Q: What does r2SCAN meta-GGA give for IrSc$_{3}$Ge$_{3}$ (space group Pnma)?
A: The avg. Bader charge (Sc) is 1.52 e, the avg. Bader charge (Ir) is -1.56 e and the avg. Bader charge (Ge) is -1.00 e.